Calculated properties

With GGA-PBEsol, we obtain for Ag1 S2 Y1(1 0 0) (space group C2/m) (thickness t = 13.0 Å) an ionization energy of 5.07 eV.
With MACE-MPA-0 (machine-learned potential), we obtain for the (100) surface of Au6In2Sn (space group C2/m) (8.7 Å film) a surface energy of 0.57 J/m2.
Calculations on Se1 Si1 Y2(112̄0) (space group R3̄m) (thickness t = 10.1 Å) with DFT-LDA yield a density of states within about 0.2 eV of the Fermi level of 0.607 states/eV per atom.
With HSE, we obtain for O4 Sc1 Y1(0 1 0) (space group Cm) (thickness t = 8.9 Å) an electron affinity of 1.16 eV.
Calculations on the point defect Seᵢ⁰ in scandium(III) selenide (space group P3̄1c) (40 atoms/cell) with r²SCAN yield a largest shift of a host atom of 1.704 Å.
With HSE, we obtain for the (010) surface of MgZn2S2Te (space group Imm2) (10.2 Å film) an ionization energy of 5.57 eV.
With GGA-PBEsol, we obtain for Ir2 Ni1(1 0 0) (space group Immm) (thickness t = 12.1 Å) a surface energy of 3.14 J/m2.
With rev-vdW-DF2, we obtain for ordered Zr₀.₅Ti₀.₅NbI₆ (space group C2/m) (remark: doubtful) a formation energy of -0.99 eV/atom.